DFT results

r²SCAN+rVV10 predicts that a single sulfur atom on a pristine suspended single-layer 1H-WS2 membrane (remark: bonds of the sheet break open; the guest pulls one of the sheet's atoms from its place; the atom probably desorbs more easily than it passes; changing places with one of the sheet's atoms may be far easier; changing places with one of the sheet's atoms is probably far easier) has a zero-point correction to the barrier to pass through the sheet from where it lands of 0.03 eV.

r²SCAN+rVV10 predicts that one N atom on free-standing pristine monolayer 1H-MoS2 (remark: bonds of the sheet break open; a trap on the path costs more to leave; the atom probably desorbs more easily than it passes) has a zero-point correction to the barrier to pass through the sheet from where it lands of 0.02 eV.